{"compound": "La3IrIn3Sn2", "space_group": "#189", "system": "Y_{La}, 11.1% Y doping", "method": "OFR2", "density of states within about 0.4 eV of the Fermi level [states/eV per atom]": 0.404}
{"compound": "CrFe2AlC", "space_group": "P4/mmm", "system": "Co substituting for Fe, 1 in 12", "method": "DFT (PBEsol)", "density of states within about 0.4 eV of the Fermi level [states/eV per atom]": 0.859, "spin polarisation near the Fermi level [%]": -11.51, "net spin moment of the cell [μB]": 15.62, "largest spin moment on one atom [μB]": 1.093}
{"compound": "VTa2NbC4", "space_group": "#119", "method": "DFT (LDA)", "density of states within about 0.4 eV of the Fermi level [states/eV per atom]": 0.453}
{"compound": "Au5Ag4Zn4", "space_group": "#2", "system": "neutral Ag_{Au} (next to 3 Ag, 4 Au and 5 Zn), supercell size: 26 atoms", "method": "r2SCAN+SOC", "remark": "doubtful", "density of states within about 0.4 eV of the Fermi level [states/eV per atom]": 0.297}
{"compound": "Zr2V3Al", "space_group": "#166", "system": "Sn_{Al}, substitution level 1/4", "method": "DFT (r2SCAN)", "density of states within about 0.4 eV of the Fermi level [states/eV per atom]": 1.459}
{"compound": "Zr3IrCoNiAl3", "space_group": "P3", "system": "neutral Ir-on-Al antisite, 27-atom cell", "method": "hybrid DFT (HSE06)", "density of states within about 0.4 eV of the Fermi level [states/eV per atom]": 0.464}
{"compound": "Hf6RuGa2", "space_group": "#189", "system": "Ge_{Ga}, substitution level 1/6", "method": "SCAN+rVV10", "density of states within about 0.4 eV of the Fermi level [states/eV per atom]": 0.890}
{"compound": "Ti2InS", "space_group": "#166", "method": "DFT (r2SCAN)", "density of states within about 0.4 eV of the Fermi level [states/eV per atom]": 0.805}
{"compound": "Ti9MnGe7", "space_group": "#143", "system": "near configuration", "method": "HSEsol", "density of states within about 0.4 eV of the Fermi level [states/eV per atom]": 0.424, "spin polarisation near the Fermi level [%]": 0.48, "net spin moment of the cell [μB]": 4.626, "largest spin moment on one atom [μB]": 3.997}
{"compound": "HfSc5Rh4In6", "space_group": "#38", "method": "vdW-DF-C09", "density of states within about 0.4 eV of the Fermi level [states/eV per atom]": 0.604}
{"compound": "ordered Ta2W0.5Mo2.5", "space_group": "#123", "method": "r2SCAN+SOC", "density of states within about 0.4 eV of the Fermi level [states/eV per atom]": 0.597}
{"compound": "BaAg6P2", "space_group": "#123", "method": "BLYP", "density of states within about 0.4 eV of the Fermi level [states/eV per atom]": 0.249}
{"compound": "B1 indium mononitride", "system": "As_{In}, substitution level 1/16", "method": "DFT (PBEsol)", "density of states within about 0.4 eV of the Fermi level [states/eV per atom]": 0.038}
{"compound": "PtPd2Te3Se3", "space_group": "#156", "system": "neutral Te_{Pt}, supercell size: 36 atoms", "method": "DFT (r2SCAN)", "density of states within about 0.4 eV of the Fermi level [states/eV per atom]": 0.386}
{"compound": "Ba4AgGe", "space_group": "#15", "method": "DFT (r2SCAN)", "density of states within about 0.4 eV of the Fermi level [states/eV per atom]": 0.872}
{"compound": "Zr2Ru3NiSi2Ge", "space_group": "#38", "method": "LAK", "density of states within about 0.4 eV of the Fermi level [states/eV per atom]": 0.543}
{"compound": "Ti4O5", "space_group": "I4/m", "system": "In substituting for Ti, 1 in 16", "method": "r2SCAN+SOC", "density of states within about 0.4 eV of the Fermi level [states/eV per atom]": 0.406}
{"compound": "ordered Ga2.5Al1.5N3P", "space_group": "#8", "method": "DFT (r2SCAN)", "density of states within about 0.4 eV of the Fermi level [states/eV per atom]": 0.027}
{"compound": "MoCr2", "space_group": "#194", "method": "hybrid DFT (HSE06)", "density of states within about 0.4 eV of the Fermi level [states/eV per atom]": 0.817}
{"compound": "GdV6Sn6", "space_group": "#191", "system": "Pb_{Sn} (6-fold site), substitution level 1/18", "method": "DFT (r2SCAN)", "density of states within about 0.4 eV of the Fermi level [states/eV per atom]": 0.567, "spin polarisation near the Fermi level [%]": -4.74, "net spin moment of the cell [μB]": 20.8, "largest spin moment on one atom [μB]": 7.171}
{"compound": "Mg2Pt5Au", "space_group": "#55", "method": "DFT (LDA)", "density of states within about 0.4 eV of the Fermi level [states/eV per atom]": 0.757}
{"compound": "Sr3La3ScSe8", "space_group": "R-3m", "method": "DFT (r2SCAN)", "density of states within about 0.4 eV of the Fermi level [states/eV per atom]": 0.388}
{"compound": "ZrTaMo2S8", "space_group": "P-6m2", "method": "r2SCAN+rVV10", "density of states within about 0.4 eV of the Fermi level [states/eV per atom]": 0.285}
{"compound": "YPtSi", "space_group": "#62", "system": "neutral V_{Pt}, supercell size: 24 atoms", "method": "TPSS", "density of states within about 0.4 eV of the Fermi level [states/eV per atom]": 0.447}
{"compound": "Ti4NiAgAl6", "space_group": "#44", "system": "neutral O_{i}, supercell size: 24 atoms", "method": "hybrid DFT (HSE06)", "density of states within about 0.4 eV of the Fermi level [states/eV per atom]": 0.393}
{"compound": "Pt12Pd3Ga", "space_group": "#123", "system": "neutral Pd_{Pt} (site 4 of 5), supercell size: 32 atoms", "method": "r2SCAN+SOC", "density of states within about 0.4 eV of the Fermi level [states/eV per atom]": 1.142}
{"compound": "Nb3MoCu2Al6", "space_group": "#156", "method": "OFR2", "density of states within about 0.4 eV of the Fermi level [states/eV per atom]": 0.336}
{"compound": "IrAl3", "space_group": "#194", "system": "Ga_{Ir}, 5.56% Ga doping", "method": "DFT (PBEsol)", "density of states within about 0.4 eV of the Fermi level [states/eV per atom]": 0.249}
{"compound": "V3Cr3Mn2", "space_group": "Pmmm", "system": "Sn substituting for Cr (next to 2 Cr and 6 V), 1 in 12", "method": "hybrid DFT (HSE06)", "density of states within about 0.4 eV of the Fermi level [states/eV per atom]": 0.296}
{"compound": "Ba2Ga3Si", "space_group": "P-6m2", "system": "Cu substituting for Si, 1 in 4", "method": "hybrid DFT (HSE06)", "density of states within about 0.4 eV of the Fermi level [states/eV per atom]": 0.463}
{"compound": "WRu4Al3", "space_group": "#139", "method": "r2SCAN+D3(BJ)", "density of states within about 0.4 eV of the Fermi level [states/eV per atom]": 0.335}
{"compound": "Co4AgSe8", "space_group": "#119", "method": "MGGAC", "density of states within about 0.4 eV of the Fermi level [states/eV per atom]": 0.478}